First-principles data

[r²SCAN] HZO (HfZrO4) in I41md, no. 109, spin-restricted: volume = 12.7 Å³ per atom
[r2SCAN+DMFT at 600 K with a fixed double counting] Mn3Co4Si in Im-3m, no. 229, double counting: fixed, bands: r2scan, kelvin: 600: magnetic ions' share of the states at the poorer edge of the gap by DMFT, taken as 0 if there is no gap or a wide band sets it = 0.00 %, mean lasting moment of the Mn atoms by DMFT = 3.17 μB
[r2SCAN+rVV10] C2H6SeSCl2 in P21, no. 4: density = 2.13 g/cm³, energy above competing phases = 45 meV/atom, cohesive energy = 3.42 eV/atom
[HSE] Ca2RuH6 in Fm-3m, no. 225: calculated band gap = 3.91 eV
[DD-r2SCANH with spin-orbit coupling] Hg2ZnS3 in Cmc21, no. 36: calculated band gap = 1.40 eV
[r²SCAN] ErNiSi in Pnma, no. 62: density = 8.57 g/cm³, energy above competing phases = -29 meV/atom, states at Fermi level = 0.53 per eV per atom
[r²SCAN] Ca2MgPd2 in Immm, no. 71: volume = 22.6 Å³ per atom
[the calculation of magnetocrystalline anisotropy (cubic symmetry alone, to second order)] half-Heusler TiFeSb: self-consistent anisotropy constant K in r2SCAN = 0.00 MJ/m³, self-consistent anisotropy energy per magnetic atom in r2SCAN = 0.000 meV, self-consistent anisotropy field in r2SCAN = 0.0 T, self-consistent bound on the energy product in r2SCAN = 0 kJ/m³, self-consistent magnetic hardness κ in r2SCAN = 0.00
[r²SCAN] Th2Zn17-type Y2Fe17: density = 7.16 g/cm³, energy above competing phases = 12 meV/atom, cohesive energy = 4.61 eV/atom, states at Fermi level = 0.49 per eV per atom; vs measured: Y2Fe17 (Th2Ni17 type, P63/mmc): density 7.266 g/cm³ (X-ray density)
[r2SCAN+DMFT at 600 K with a fixed double counting, paramagnetic] C14 TiZn2 in P63/mmc, no. 194: paramagnet's gap by DMFT = 0.0 eV, instantaneous local moment by DMFT = 1.789 μB
[r2SCAN+U] Ba5Cr5O14 in P-3m1, no. 164: shear modulus = 55 GPa, Young's modulus = 141 GPa
[r²SCAN] Sr5Si2Bi in I4/mcm, no. 140: volume = 34.0 Å³ per atom
[r²SCAN] Ba3Ga2Al3 in P63/mmc, no. 194, (0001) surface: work function = 2.33 eV
[r²SCAN] elpasolite Rb2NaInF6: shear modulus = 25 GPa, Young's modulus = 64 GPa
[r²SCAN] HfMoN2 in P4/mmm: density = 11.36 g/cm³, energy above competing phases = 211 meV/atom, cohesive energy = 6.46 eV/atom, states at Fermi level = 0.29 per eV per atom
[the RPA on a second structure type (on r2SCAN's orbitals)] MgBeTe2 in I-42d, no. 122: relative energy of the α-NaFeO2-type form by the RPA = 333 meV per atom, absolute RPA energy difference from the α-NaFeO2-type form = 333 meV per atom